First-principles data

We ran PBEsol on Ga on Al's site in zinc-blende AlAs in F-43m (neutral) and found that its radial distance R of the 4 nearest As atoms from Ga is 2.46 Å and its Ga–As stretching force constant for the 4 nearest As neighbors is 5.4 eV/Å².